1. TaNbTe (space group P4mm): vdW-DF-cx V/N 21.5 Å^3/atom